[r²SCAN+rVV10] bare m-HfO2(-111), reaction Sn(NMe2)4 → Sn(NMe2)3* + NMe2* (dissociative adsorption), cell cross-section 1.31 nm² parallel to the surface: length of the new Sn-O bond in the product = 1.98 Å, length of the new N-Hf bond in the product = 2.13 Å